Calculations on a freestanding sheet of MoSeTe with PBE (remark: without LO-TO splitting) yield a highest phonon wavenumber at q = 0 (without LO–TO splitting) of 315 1/cm.

Calculations on ordered Cd<sub>0.5</sub>Hg<sub>0.5</sub>S [P3m1, trigonal] (+2% uniaxial strain along [0001], other dimensions held) with PBE (remark: without LO-TO splitting) yield a highest phonon wavenumber at q = 0 (without LO–TO splitting) of 274 1/cm.

Calculations on Al<sub>2</sub>NiRh [P4/mmm, tetragonal] with r2SCAN (remark: without LO-TO splitting) yield a highest phonon wavenumber at q = 0 (without LO–TO splitting) of 411 1/cm.

With PBE+D3(BJ), we obtain for O1-NiO<sub>2</sub> (+1.5% biaxial strain in the (0001) plane, other dimensions held) (remark: without LO-TO splitting) a highest phonon wavenumber at q = 0 (without LO–TO splitting) of 613 1/cm.